Relaxed structures from a DFT study of Re on In's site in InAl7N8 (Cm)

They can include metastable forms and reference structures, such as a clean host or a free molecule. Learned potentials proposed many of the starting structures, and made any amorphous part.

A periodic cell (Al28In3N32Re, charge +1, atomic moments summing to 0.9 μB), relaxed in r2SCAN with forces of up to 0.16 eV/Å left:
64
Lattice="-5.0701 6.3149 5.4776 5.0701 6.3149 -5.4776 -5.1002 6.3149 -5.4806" pbc="T T T"
Al -0.017 11.066 -8.193
N -0.718 9.492 -7.454
Al -2.605 9.482 -7.298
Al -2.505 12.627 -7.286
N -0.581 12.626 -7.263
Al -2.605 15.771 -7.298
In 0.012 9.471 -5.487
In -5.085 12.626 -5.47
N -2.971 12.626 -5.457
N -3.028 6.312 -5.437
Al -0.04 6.312 -5.434
N 1.902 6.312 -5.444
Al -5.096 9.445 -5.448
N 2.135 9.448 -5.447
N -3.151 9.474 -5.443
Al -0.014 12.627 -5.42
Al -5.096 15.807 -5.448
N -3.151 15.78 -5.442
N -0.676 7.783 -4.466
N -5.7 7.868 -4.516
Al -2.546 7.922 -4.491
Al 2.546 7.858 -4.512
N -5.736 10.91 -4.462
Al -2.538 11.056 -4.511
Al -2.538 14.197 -4.511
N -5.737 14.342 -4.463
N -5.7 17.384 -4.516
N -0.654 11.16 -4.444
N -3.177 4.712 -2.694
Al -0.008 4.757 -2.719
N 1.912 4.757 -2.709
Al -5.087 7.871 -2.715
N -3.178 7.911 -2.694
Al -0.008 7.866 -2.719
N 1.912 7.866 -2.709
Al -5.092 11.019 -2.72
N -3.172 11.033 -2.697
Al 0.005 11.026 -2.722
Al -5.092 14.233 -2.721
N -3.172 14.219 -2.697
N -0.706 6.311 -1.951
N -5.788 9.446 -1.977
N -0.695 12.626 -1.876
Al -2.49 3.151 -1.807
N -0.568 3.158 -1.81
Al -2.59 6.312 -1.809
Al -2.489 9.471 -1.807
N -0.568 9.465 -1.809
Al -7.58 12.626 -1.839
N -5.67 12.627 -1.812
Al -2.647 12.626 -1.804
Re -10.051 12.627 -0.126
N -3.131 6.311 0.048
In -5.058 9.467 -0.01
N -2.935 9.49 0.031
Al -2.514 4.722 0.965
N -5.725 7.778 1.034
Al -2.514 7.901 0.965
Al -7.616 11.017 0.986
Al -2.524 11.081 0.965
N -5.746 11.155 1.012
N -3.162 4.747 2.784
Al -5.065 7.911 2.756
N -3.161 7.876 2.784

A periodic cell (Al28In3N32Re, charge -2), relaxed in r2SCAN with forces of up to 0.25 eV/Å left:
64
Lattice="-5.0701 6.3149 5.4776 5.0701 6.3149 -5.4776 -5.1002 6.3149 -5.4806" pbc="T T T"
Al -0.038 11.082 -8.266
N -0.727 9.486 -7.449
Al -2.614 9.472 -7.304
Al -2.515 12.607 -7.278
Al -2.615 15.742 -7.303
N -0.593 12.607 -7.234
Re -4.469 6.293 -5.451
N 2.083 9.414 -5.452
In -0.027 9.486 -5.466
In -5.099 12.607 -5.454
Al -0.227 6.293 -5.435
N 1.745 6.293 -5.431
Al -5.109 9.31 -5.435
N -3.142 9.508 -5.437
N -2.982 12.608 -5.444
Al -0.022 12.608 -5.383
N -3.143 15.709 -5.436
Al -5.11 15.903 -5.435
N -5.81 7.841 -4.507
Al 2.514 7.8 -4.534
Al -2.596 7.927 -4.478
N -5.74 10.862 -4.488
Al -2.535 11.054 -4.478
Al -2.535 14.161 -4.478
N -5.741 14.352 -4.489
N -5.809 17.374 -4.509
N -0.699 7.818 -4.419
N -0.655 11.162 -4.38
Al -5.109 7.818 -2.788
Al -0.025 4.714 -2.694
N 1.884 4.748 -2.692
N 1.883 7.837 -2.692
Al -0.025 7.87 -2.694
Al -5.109 10.986 -2.735
N -3.201 11.017 -2.687
Al -5.109 14.227 -2.736
N -3.201 14.198 -2.688
N -3.182 4.666 -2.646
N -3.182 7.918 -2.645
Al -0.016 11.105 -2.578
N -5.797 9.413 -1.969
N -0.72 6.292 -1.941
Al -7.619 12.607 -1.919
N -5.682 12.607 -1.896
Al -2.502 3.108 -1.788
N -0.584 3.129 -1.786
Al -2.609 6.292 -1.81
Al -2.501 9.476 -1.789
N -0.584 9.456 -1.787
N -0.776 12.607 -1.766
Al -2.631 12.608 -1.735
In -5.096 9.413 0.012
N -2.986 9.486 0.024
N -7.668 12.606 -0.03
N -3.131 6.292 0.05
Al -2.521 4.669 0.943
Al -2.52 7.915 0.942
Al -2.556 11.1 0.943
Al -7.664 10.973 1
N -5.725 7.739 1.098
N -5.767 11.082 1.059
N -3.156 4.691 2.727
N -3.156 7.893 2.727
Al -5.086 7.795 2.902

A periodic cell (Al28In3N32Re, charge -2, atomic moments summing to 1.5 μB), relaxed in r2SCAN with forces of up to 0.22 eV/Å left:
64
Lattice="-5.0701 6.3149 5.4776 5.0701 6.3149 -5.4776 -5.1002 6.3149 -5.4806" pbc="T T T"
Al -0.03 11.081 -8.237
N -0.722 9.479 -7.445
Al -2.614 9.464 -7.298
Al -2.519 12.607 -7.271
Al -2.615 15.75 -7.298
N -0.597 12.607 -7.219
In -0.029 9.465 -5.465
Re -4.596 6.293 -5.385
Al -0.217 6.293 -5.447
N 1.76 6.293 -5.441
Al -5.107 9.286 -5.429
N 2.086 9.412 -5.449
N -3.145 9.483 -5.436
In -5.096 12.607 -5.444
N -2.98 12.607 -5.437
Al -0.019 12.607 -5.383
N -3.145 15.731 -5.435
Al -5.108 15.927 -5.429
N -5.842 7.831 -4.459
Al 2.489 7.8 -4.514
Al -2.619 7.866 -4.501
N -5.734 10.852 -4.49
Al -2.533 11.039 -4.486
Al -2.533 14.175 -4.486
N -5.734 14.363 -4.49
N -5.842 17.383 -4.46
N -0.705 7.798 -4.417
N -0.653 11.149 -4.403
Al -5.1 7.819 -2.759
Al -0.038 4.717 -2.686
N 1.869 4.745 -2.678
N 1.868 7.84 -2.678
Al -0.039 7.867 -2.687
Al -5.088 10.982 -2.742
N -3.181 11.013 -2.689
Al -5.087 14.233 -2.742
N -3.181 14.202 -2.689
N -3.174 4.674 -2.64
N -3.174 7.911 -2.64
Al -0.012 11.089 -2.616
N -5.793 9.42 -1.967
N -0.723 6.292 -1.927
Al -7.558 12.608 -1.941
N -5.638 12.607 -1.917
Al -2.495 3.113 -1.789
N -0.583 3.122 -1.784
Al -2.607 6.292 -1.798
Al -2.495 9.472 -1.789
N -0.583 9.463 -1.785
Al -2.601 12.607 -1.751
N -0.733 12.607 -1.842
N -7.703 12.607 -0.124
In -5.099 9.435 0.012
N -2.984 9.488 0.029
N -3.126 6.292 0.061
Al -2.515 4.667 0.946
Al -2.515 7.918 0.946
Al -7.688 11.034 0.976
Al -2.58 11.1 0.963
N -5.722 7.751 1.075
N -5.775 11.101 1.061
N -3.153 4.705 2.733
N -3.152 7.881 2.733
Al -5.082 7.811 2.862

A periodic cell (Al56In7N64Re, charge +4), relaxed in r2SCAN:
128
Lattice="-10.1702 -6.3149 -0.003 10.1702 -6.3149 0.003 0.0301 -6.3149 10.9582" pbc="T T T"
N -2.946 -9.486 0.015
N 1.917 -9.471 0.022
N -8.378 -6.313 0.006
Al -5.098 -6.315 0.029
N -3.162 -6.315 0.028
In 0.013 -6.316 0
N 2.127 -6.315 0.006
Al 4.997 -6.315 0.034
N 6.996 -6.315 0.031
Re 10.124 -6.315 0.019
N 1.917 -3.159 0.022
N -2.945 -3.144 0.016
N -0.597 -11.125 0.904
N -0.598 -1.505 0.905
Al -2.682 -11.059 0.959
Al 2.537 -10.952 1.016
Al -7.634 -7.993 1.013
N -0.657 -8.032 1.012
Al -2.54 -7.89 0.964
Al 2.556 -7.875 0.972
Al 7.488 -7.885 0.963
N -5.801 -7.758 0.996
N 4.437 -7.796 1.017
N -5.801 -4.872 0.995
Al 2.556 -4.755 0.972
N 4.437 -4.834 1.017
Al -2.54 -4.739 0.964
N -0.656 -4.599 1.012
N -3.173 -11.073 2.76
Al 5.062 -11.074 2.759
N 1.887 -11.034 2.769
N -8.284 -7.911 2.766
Al -5.108 -7.871 2.756
N -3.194 -7.877 2.751
Al -0.004 -7.906 2.759
N 1.905 -7.912 2.763
Al 5.058 -7.877 2.772
N 6.998 -7.871 2.763
N -3.195 -4.753 2.751
Al 5.058 -4.753 2.773
Al -0.004 -4.724 2.759
N 1.905 -4.718 2.763
Al 0.012 -14.211 2.855
Al 0.013 -11.049 2.855
N -0.724 -9.485 3.487
N -5.805 -6.315 3.517
N 4.372 -6.315 3.527
N -0.725 -3.146 3.487
Al -2.51 -6.315 3.65
Al -2.516 -12.63 3.674
N -0.589 -12.63 3.663
Al 2.499 -12.63 3.676
Al -7.577 -9.492 3.671
N -5.664 -9.468 3.659
Al -2.621 -9.463 3.653
Al 2.593 -9.452 3.674
N 4.506 -9.477 3.662
Al 7.549 -9.482 3.656
N -0.582 -6.315 3.663
Al 2.484 -6.315 3.659
N -2.962 -12.63 5.489
Al -0.016 -12.63 5.541
N 1.927 -12.63 5.503
N -8.066 -9.471 5.483
Al -5.096 -9.47 5.515
N -3.142 -9.47 5.503
In -0.005 -9.463 5.473
N 2.105 -9.474 5.486
Al 5.073 -9.475 5.518
N 7.028 -9.475 5.506
In -5.071 -6.315 5.473
N -2.959 -6.315 5.481
Al -0.011 -6.315 5.514
N 1.933 -6.315 5.51
In 5.098 -6.315 5.484
In -0.005 -3.167 5.472
Al -2.537 -14.206 6.434
Al 2.557 -14.208 6.431
Al -2.537 -11.053 6.434
Al 2.557 -11.051 6.431
Al 7.629 -11.057 6.427
Al -7.605 -11.044 6.404
Al -2.541 -7.888 6.424
Al 2.565 -7.899 6.407
N -0.655 -14.105 6.49
N -0.655 -11.155 6.49
N -5.738 -10.937 6.494
N 4.435 -10.938 6.492
N -5.736 -8.007 6.489
N 4.432 -8.008 6.497
N -0.656 -7.761 6.527
N -0.656 -4.869 6.527
Al 0.047 -17.286 8.205
N -3.173 -14.223 8.25
Al 0.011 -14.169 8.22
N 1.921 -14.191 8.245
N -8.251 -11.061 8.243
Al 0.011 -11.091 8.219
N 1.921 -11.068 8.245
Al -5.083 -11.03 8.229
N -3.173 -11.037 8.25
Al 5.08 -11.028 8.225
Al 0.047 -7.973 8.204
Al -5.09 -7.916 8.222
N 1.919 -7.883 8.246
Al 5.087 -7.914 8.232
N 7.022 -11.037 8.253
N -3.148 -7.908 8.251
Al -7.561 -12.629 9.011
N -0.694 -12.63 9.011
N -5.769 -9.472 9.005
N 4.401 -9.472 9.008
Al -2.492 -15.774 9.126
N -0.564 -15.78 9.141
Al 2.528 -15.768 9.12
Al -2.582 -12.63 9.13
Al 2.611 -12.63 9.124
N 4.545 -12.63 9.14
Al 7.428 -12.63 9.142
Al -2.492 -9.486 9.126
N -0.564 -9.479 9.141
Al 2.528 -9.492 9.12
N -5.69 -12.629 9.164
N -0.604 -6.314 9.235
Al 0.043 -15.708 10.924
Al 0.042 -9.553 10.924
In -5.052 -15.768 10.952
In -5.052 -9.492 10.952

A periodic cell (Al56In7N64Re, charge +2, atomic moments summing to 1.8 μB), relaxed in r2SCAN:
128
Lattice="-10.1702 -6.3149 -0.003 10.1702 -6.3149 0.003 0.0301 -6.3149 10.9582" pbc="T T T"
In -5.08 -9.457 0.001
N -2.954 -9.48 0.011
N 1.928 -9.47 0.024
Al 0.004 -9.439 0.002
N -8.273 -6.315 0.011
Al -5.098 -6.315 0.035
N -3.153 -6.315 0.026
In 0.015 -6.316 0.001
N 2.128 -6.315 0.007
Al 5.045 -6.315 0.036
N 7.036 -6.315 0.029
In -5.08 -3.173 0
N -2.953 -3.15 0.012
Al 0.004 -3.192 0.002
N 1.928 -3.161 0.024
Al -2.589 -11.052 0.959
N -0.611 -11.047 0.951
Al 2.518 -11.022 0.975
N -0.654 -8.023 1.013
Al -7.652 -7.923 0.972
Al -2.534 -7.895 0.959
Al 2.56 -7.886 0.962
Al 7.581 -7.893 0.962
N -5.787 -7.763 1.001
N 4.441 -7.786 1.016
N -5.787 -4.866 1
N 4.441 -4.844 1.016
Al -2.534 -4.735 0.959
Al 2.559 -4.745 0.962
N -0.653 -4.608 1.013
N -0.612 -1.582 0.951
Al 0.01 -14.215 2.801
N -3.169 -11.071 2.757
Al 5.065 -11.074 2.753
Al 0.01 -11.044 2.801
N 1.901 -11.033 2.769
N -8.27 -7.911 2.766
Al -5.106 -7.871 2.751
N -3.187 -7.877 2.754
Al 0 -7.91 2.757
N 1.912 -7.912 2.761
Al 5.074 -7.876 2.765
N 7.002 -7.873 2.761
N -3.187 -4.753 2.754
Al 5.074 -4.754 2.765
Al 0.001 -4.72 2.757
N 1.912 -4.719 2.762
N -0.716 -9.48 3.499
N -5.8 -6.315 3.521
N 4.378 -6.315 3.525
N -0.716 -3.15 3.498
Al -2.5 -12.629 3.664
N -0.577 -12.629 3.66
Al 2.492 -12.63 3.667
Al -7.577 -9.481 3.66
N -5.658 -9.47 3.658
Al -2.609 -9.468 3.651
Al 2.593 -9.464 3.663
N 4.512 -9.474 3.661
Al 7.561 -9.476 3.654
Al -2.505 -6.315 3.652
N -0.579 -6.315 3.661
Al 2.489 -6.315 3.655
In -5.067 -12.63 5.478
N -2.957 -12.63 5.486
Al -0.011 -12.63 5.525
N 1.937 -12.63 5.508
N -8.049 -9.473 5.485
Al -5.093 -9.471 5.513
N -3.139 -9.471 5.505
In 0.01 -9.467 5.47
N 2.121 -9.473 5.487
Al 5.077 -9.473 5.516
N 7.031 -9.473 5.507
In -5.066 -6.315 5.474
N -2.953 -6.315 5.485
Al -0.004 -6.315 5.514
N 1.943 -6.315 5.507
In 0.009 -3.163 5.471
Al -2.526 -14.206 6.436
Al 2.565 -14.209 6.434
Al -2.526 -11.054 6.435
Al 2.565 -11.05 6.434
Al 7.644 -11.053 6.433
Al -7.604 -11.049 6.422
Al -2.527 -7.891 6.43
Al 2.566 -7.896 6.425
N -0.645 -14.101 6.491
N -0.646 -11.158 6.491
N -5.73 -10.937 6.494
N 4.444 -10.937 6.495
N -5.727 -8.007 6.492
N 4.44 -8.007 6.497
N -0.645 -7.769 6.513
N -0.645 -4.861 6.513
Al 0.036 -17.335 8.224
N -3.17 -14.225 8.248
Al 0.013 -14.183 8.228
N 1.926 -14.189 8.244
N -8.244 -11.062 8.244
Al 0.012 -11.077 8.228
N 1.925 -11.072 8.244
Al -5.086 -11.035 8.236
N -3.17 -11.035 8.248
Al 5.093 -11.032 8.233
Al -5.077 -7.913 8.23
N -3.148 -7.907 8.248
Al 0.036 -7.925 8.223
N 1.926 -7.883 8.247
Al 5.084 -7.91 8.239
N 7.022 -11.038 8.25
N -0.688 -12.63 9.007
N -5.769 -9.47 9.005
N 4.402 -9.475 9.008
Al -2.48 -15.781 9.129
N -0.555 -15.786 9.145
Al 2.52 -15.774 9.127
Al -7.586 -12.63 9.098
Al -2.577 -12.63 9.128
Al 2.618 -12.63 9.13
N 4.546 -12.63 9.147
Al 7.535 -12.63 9.135
Al -2.48 -9.479 9.129
N -0.555 -9.474 9.144
Al 2.52 -9.486 9.127
N -0.639 -6.315 9.13
N -5.679 -12.63 9.165
Re 10.127 -12.63 10.96

A periodic cell (Al56In7N64Re), relaxed in r2SCAN:
128
Lattice="-10.1702 -6.3149 -0.003 10.1702 -6.3149 0.003 0.0301 -6.3149 10.9582" pbc="T T T"
N -2.972 -9.47 0.006
Al 0.021 -9.453 0.023
N 1.946 -9.452 0.019
In -5.091 -9.448 0.008
N -8.35 -6.315 0.022
Al -5.129 -6.315 0.035
N -3.172 -6.315 0.024
N 2.13 -6.315 0.005
Al 5.099 -6.315 0.032
N 7.09 -6.316 0.013
Re 9.746 -6.315 0.008
In -5.092 -3.181 0.008
N -2.972 -3.16 0.006
Al 0.02 -3.177 0.022
N 1.946 -3.178 0.019
Al 2.446 -11.083 0.94
Al -7.725 -7.862 0.937
Al -2.535 -7.894 0.949
Al -2.535 -4.736 0.949
Al -2.503 -11.035 0.959
N -0.609 -10.917 1.014
N -0.657 -8.007 1.008
Al 2.572 -7.887 0.955
Al 7.667 -7.91 0.962
N -5.816 -7.762 1.002
N 4.454 -7.775 1.01
N -5.816 -4.868 1.002
N 4.455 -4.854 1.009
Al 2.572 -4.743 0.954
N -0.657 -4.623 1.008
N -0.61 -1.712 1.014
Al 5.052 -11.074 2.742
Al -5.118 -7.872 2.739
N -3.192 -7.877 2.75
Al -0.001 -7.911 2.749
N -3.192 -4.754 2.75
Al -0.001 -4.719 2.749
N -3.164 -11.071 2.758
Al 0.023 -11.032 2.771
N 1.917 -11.028 2.785
Al -10.147 -7.912 2.768
N -8.254 -7.917 2.782
N 1.916 -7.909 2.759
Al 5.092 -7.874 2.756
N 7.007 -7.875 2.761
Al 5.092 -4.756 2.755
N 1.916 -4.721 2.759
N -0.707 -9.471 3.515
N -5.794 -6.315 3.527
N 4.387 -6.315 3.522
N -0.707 -3.159 3.515
Al -2.479 -12.63 3.645
Al -2.599 -9.47 3.645
Al 7.571 -9.475 3.648
Al -2.498 -6.315 3.642
N -0.561 -12.629 3.66
Al 2.491 -12.63 3.659
Al -7.568 -9.478 3.652
N -5.649 -9.476 3.657
Al 2.602 -9.468 3.655
N 4.521 -9.469 3.66
N -0.571 -6.315 3.66
Al 2.497 -6.315 3.652
In -5.057 -12.63 5.474
N -2.945 -12.63 5.477
Al -0.006 -12.63 5.517
N 1.946 -12.63 5.511
N -8.035 -9.475 5.483
Al -5.09 -9.475 5.512
N -3.137 -9.472 5.5
In 0.023 -9.47 5.474
N 2.135 -9.47 5.486
Al 5.081 -9.47 5.515
N 7.033 -9.472 5.503
In -5.057 -6.315 5.476
N -2.946 -6.315 5.478
Al -0.005 -6.315 5.516
N 1.947 -6.315 5.503
In 0.022 -3.16 5.474
Al -2.525 -14.206 6.434
Al 2.569 -14.211 6.434
Al -7.6 -11.052 6.432
Al -2.525 -11.054 6.434
Al 7.654 -11.051 6.432
Al 2.569 -11.049 6.434
Al -2.516 -7.894 6.428
Al 2.57 -7.893 6.436
N -0.643 -14.097 6.494
N -0.643 -11.162 6.494
N -5.724 -10.941 6.493
N 4.448 -10.937 6.494
N -5.723 -8.008 6.491
N 4.446 -8.004 6.496
N -0.639 -7.779 6.5
N -0.639 -4.852 6.501
N -3.174 -14.221 8.244
Al 0.013 -14.187 8.234
N 1.93 -14.187 8.242
Al -10.133 -11.053 8.233
N -8.24 -11.057 8.236
Al 0.012 -11.072 8.234
N 1.929 -11.073 8.242
Al -5.099 -11.043 8.245
N -3.173 -11.039 8.244
Al 5.102 -11.028 8.235
N 7.014 -11.029 8.237
Al -5.069 -7.917 8.232
N -3.156 -7.916 8.234
Al 0.037 -7.891 8.235
N 1.931 -7.888 8.239
Al 5.071 -7.901 8.248
N -0.694 -12.63 9.005
N -5.77 -9.468 9.004
N 4.399 -9.476 9.006
N -0.676 -6.315 8.995
Al -2.48 -15.785 9.134
N -0.554 -15.784 9.143
Al 2.516 -15.782 9.13
Al -2.585 -12.63 9.132
Al 2.625 -12.63 9.134
N 4.553 -12.63 9.145
Al 7.596 -12.63 9.101
Al -2.48 -9.475 9.134
N -0.554 -9.475 9.143
Al 2.516 -9.479 9.13
Al -7.666 -12.63 9.183
N -5.706 -12.629 9.167
In 0.051 -12.63 10.955

A periodic cell (Al56In7N64Re, charge -2), relaxed in r2SCAN with forces of up to 0.10 eV/Å left:
128
Lattice="-10.1702 -6.3149 -0.003 10.1702 -6.3149 0.003 0.0301 -6.3149 10.9582" pbc="T T T"
Al -0.031 -9.599 0.027
N -2.985 -9.49 0.005
In 5.082 -9.46 0.001
N 1.935 -9.426 0.024
Re -9.531 -6.315 0
Al -5.262 -6.315 0.034
N -3.2 -6.315 0.03
In -0.028 -6.315 0.013
N 2.091 -6.315 0.007
Al 5.018 -6.315 0.04
N 6.916 -6.315 0.026
N 1.935 -3.203 0.024
N -2.984 -3.14 0.006
Al -0.031 -3.031 0.027
Al -2.528 -11.104 0.923
N -0.694 -11.081 0.945
Al -2.553 -7.906 0.944
Al 7.642 -7.841 0.927
Al -2.553 -4.724 0.944
N -0.694 -1.547 0.945
Al 2.505 -11.001 0.985
N -0.667 -8.05 0.998
Al -7.665 -7.944 0.982
Al 2.524 -7.881 0.956
N -5.753 -7.824 1.045
N 4.396 -7.778 1.024
N 4.396 -4.852 1.024
N -5.754 -4.805 1.044
Al 2.523 -4.748 0.956
N -0.667 -4.58 0.998
Al -0.003 -14.155 2.664
Al -0.002 -11.105 2.663
Al -0.022 -7.934 2.743
Al -0.022 -4.696 2.743
N -3.192 -11.076 2.758
Al 5.08 -11.061 2.766
N 1.921 -11.01 2.811
N -8.25 -7.934 2.808
Al -5.089 -7.884 2.763
N -3.172 -7.88 2.77
N 1.896 -7.908 2.769
Al 5.072 -7.872 2.754
N 6.979 -7.868 2.761
N -3.173 -4.75 2.77
Al 5.072 -4.757 2.754
N 1.896 -4.721 2.769
N -0.698 -9.511 3.498
N -5.784 -6.315 3.527
N 4.363 -6.315 3.524
N -0.699 -3.119 3.499
Al -2.483 -12.63 3.642
Al -2.583 -9.489 3.637
Al 7.587 -9.456 3.64
N -0.571 -12.63 3.679
Al 2.49 -12.63 3.653
Al -7.581 -9.48 3.664
N -5.654 -9.48 3.674
Al 2.589 -9.465 3.667
N 4.516 -9.464 3.676
Al -2.489 -6.315 3.655
N -0.57 -6.315 3.667
Al 2.473 -6.315 3.65
In -5.058 -12.63 5.467
N -2.947 -12.629 5.483
Al -0.006 -12.629 5.508
N 1.948 -12.629 5.512
N -8.046 -9.469 5.482
Al -5.079 -9.468 5.511
N -3.125 -9.466 5.504
In 0.008 -9.458 5.473
N 2.124 -9.475 5.485
Al 5.091 -9.476 5.514
N 7.044 -9.478 5.508
In -5.058 -6.315 5.483
N -2.945 -6.315 5.492
Al -0.008 -6.314 5.544
N 1.948 -6.315 5.5
In 0.008 -3.171 5.473
Al -2.513 -14.207 6.435
Al 2.554 -14.212 6.436
Al -2.513 -11.052 6.436
Al -7.605 -11.037 6.412
Al 2.554 -11.047 6.435
Al 2.565 -7.907 6.415
N -0.638 -14.096 6.492
N -0.638 -11.162 6.492
Al 7.665 -11.059 6.462
N -5.72 -10.933 6.475
N 4.437 -10.936 6.494
N -5.733 -8.008 6.491
N 4.449 -8.011 6.478
Al -2.505 -7.885 6.459
N -0.629 -7.772 6.545
N -0.63 -4.856 6.545
N -3.161 -14.234 8.238
Al -0.006 -14.198 8.244
N 1.913 -14.188 8.24
Al 5.084 -14.222 8.241
Al -0.006 -11.06 8.244
N 1.912 -11.071 8.24
N -8.233 -11.04 8.188
Al -5.076 -11.028 8.222
N -3.161 -11.025 8.238
Al 5.084 -11.037 8.241
N -3.18 -7.905 8.249
N 1.937 -7.904 8.191
Al 5.094 -7.916 8.225
N 6.99 -11.04 8.251
Al 10.182 -11.124 8.359
Al 0.011 -7.82 8.355
Al -7.586 -12.629 9.032
N -0.71 -12.629 9.004
N -5.784 -9.472 8.995
N 4.386 -9.473 8.998
Al -2.477 -15.8 9.139
N -0.566 -15.783 9.141
Al 2.495 -15.787 9.131
N -5.631 -12.63 9.078
Al -2.608 -12.63 9.143
Al 2.581 -12.629 9.134
N 4.495 -12.629 9.14
Al -2.477 -9.46 9.139
N -0.566 -9.476 9.141
Al 2.494 -9.472 9.131
Al 7.598 -12.63 9.19
N -0.73 -6.315 9.164
N -7.634 -12.631 10.915
In 5.112 -9.485 10.958

A periodic cell (Al56In7N64Re, charge -1, atomic moments summing to 4 μB), relaxed in r2SCAN:
128
Lattice="-10.1702 -6.3149 -0.003 10.1702 -6.3149 0.003 0.0301 -6.3149 10.9582" pbc="T T T"
N -2.971 -9.482 0.002
Al -0.016 -9.542 0.021
N 1.944 -9.469 0.031
N -7.918 -6.315 0.016
Al -5.12 -6.315 0.038
N -3.151 -6.315 0.029
In -0.008 -6.316 0.005
N 2.108 -6.315 0.006
Al 5.032 -6.315 0.04
N 6.955 -6.315 0.029
N 1.944 -3.161 0.031
N -2.97 -3.149 0.003
Al -0.015 -3.089 0.022
Al -2.539 -11.076 0.942
Al 7.631 -7.869 0.945
Al 2.557 -11.051 0.963
N -0.689 -10.983 1.001
N -0.647 -8.033 1.002
Al -7.613 -7.894 0.96
Al -2.528 -7.908 0.951
Al 2.537 -7.893 0.957
N -5.722 -7.793 1.024
N 4.412 -7.782 1.022
N -5.721 -4.836 1.024
N 4.412 -4.848 1.022
Al -2.528 -4.722 0.952
Al 2.537 -4.737 0.957
N -0.647 -4.598 1.002
N -0.689 -1.647 1.002
Al 0.002 -14.19 2.717
Al 0.002 -11.071 2.717
Al -0.008 -7.927 2.75
N -3.185 -11.073 2.763
N 1.924 -11.029 2.772
N -8.247 -7.916 2.769
Al -5.077 -7.879 2.758
N -3.161 -7.878 2.768
N 1.907 -7.913 2.767
Al 5.074 -7.874 2.759
N 6.985 -7.872 2.766
Al -5.078 -4.75 2.758
N -3.161 -4.752 2.768
Al 5.074 -4.755 2.759
Al -0.008 -4.704 2.75
N 1.907 -4.717 2.768
N -0.694 -9.494 3.516
N -5.776 -6.315 3.525
N 4.371 -6.315 3.526
N -0.694 -3.137 3.517
Al -2.487 -12.63 3.648
Al 2.499 -12.63 3.649
Al -2.581 -9.483 3.646
Al 7.588 -9.463 3.65
N -0.572 -12.63 3.676
Al -7.575 -9.471 3.655
N -5.651 -9.472 3.666
Al 2.595 -9.473 3.658
N 4.519 -9.472 3.669
Al -2.478 -6.315 3.656
N -0.559 -6.315 3.666
Al 2.482 -6.315 3.652
In -5.061 -12.63 5.472
N -2.951 -12.63 5.483
Al -0.007 -12.63 5.511
N 1.947 -12.63 5.505
N -8.038 -9.473 5.483
Al -5.085 -9.472 5.513
N -3.131 -9.47 5.504
In 0.018 -9.466 5.479
N 2.132 -9.472 5.486
Al 5.085 -9.472 5.516
N 7.038 -9.475 5.507
In -5.053 -6.315 5.482
N -2.941 -6.315 5.489
Al -0.004 -6.315 5.537
N 1.95 -6.315 5.503
In 0.018 -3.165 5.479
Al -2.516 -14.206 6.433
Al 2.561 -14.211 6.433
Al -2.516 -11.053 6.433
Al -7.604 -11.049 6.43
Al 2.561 -11.048 6.433
Al -2.507 -7.889 6.448
Al 2.566 -7.895 6.433
N -0.639 -14.094 6.492
N -0.64 -11.165 6.492
Al 7.663 -11.054 6.452
N -5.722 -10.937 6.487
N 4.439 -10.937 6.491
N -5.731 -8.008 6.488
N 4.448 -8.007 6.49
N -0.63 -7.782 6.522
N -0.63 -4.848 6.523
N -3.161 -14.227 8.238
Al 0.002 -14.193 8.237
N 1.92 -14.193 8.242
Al 5.082 -14.229 8.236
N -8.231 -11.066 8.226
Al 0.001 -11.067 8.237
N 1.919 -11.067 8.242
Al -5.077 -11.036 8.232
N -3.161 -11.032 8.239
Al 5.082 -11.03 8.236
N 6.988 -11.028 8.245
N -3.182 -7.916 8.242
N 1.939 -7.879 8.229
Al 5.093 -7.908 8.235
Al 0.015 -17.407 8.304
Al 0.015 -7.852 8.304
N -0.696 -12.63 9.002
N -5.781 -9.475 8.998
N 4.389 -9.469 9.001
N -0.771 -6.315 9.021
Al -2.478 -15.791 9.132
N -0.565 -15.775 9.136
Al 2.501 -15.795 9.135
Al -7.568 -12.629 9.13
N -5.629 -12.629 9.132
Al -2.587 -12.63 9.131
Al 2.595 -12.63 9.133
N 4.512 -12.63 9.139
Al -2.478 -9.469 9.132
N -0.565 -9.484 9.136
Al 2.501 -9.465 9.135
Al 7.555 -12.63 9.151
Re -9.953 -12.63 10.9
In 5.122 -15.779 10.957
In 5.122 -9.481 10.957
